At the PBEsol on HSE06 geometries level, an O(i)-O(i) pair in beta-silicon nitride (charge -1, spin 1/2, about C1 symmetry, nucleus: Si with 4 N at 1.72 to 1.74 Å, 2.61 Å from the atom with the most spin) shows a spin density integrated over the atom's Voronoi cell of 0.024 electrons.